At the B3LYP-D4/C-PCM level, the third transition state of the Al-N bond rupture mechanism in the wet etching of AlN by aqueous HF2⁻ (cluster model AlCl2(H2O)-NHAl(OH)2(H2O)) (3 further explicit waters, etchant at 1 mol/L, a path on which the metal first binds the new group; at this point: Al-N breaks) shows a length of the Al–N bond to the leaving group of 3.235 Å and a magnitude of the imaginary vibrational frequency of 80 cm-1.
At the ωB97X-D3(BJ) level, the transition state of the gas-phase protolysis Al(N(CH3)2)3 + CH3SH → Al(N(CH3)2)2(CH3S) + HN(CH3)2 (on the singlet potential energy surface) shows a breaking Al–N bond length of 1.88 Å, a MBO(Al–N) for the breaking bond of 0.83, a breaking H–S bond length of 1.49 Å, a MBO(H–S) for the breaking bond of 0.68, a length of the forming Al–S bond of 2.47 Å and a Mayer bond order (MBO) of the Al–S bond being formed of 0.60.
According to ωB97X-D3(BJ), the product complex of the gas-phase ligand exchange Hf(N(CH3)2)4 + AlH(CH3)2 → HfH(N(CH3)2)3 + Al(N(CH3)2)(CH3)2 (total electron spin 0) has an Al-N bond distance (bond that forms during the reaction) of 1.93 Å and a bond order (Mayer) of the Al–N bond formed on going from reactants to products of 0.64.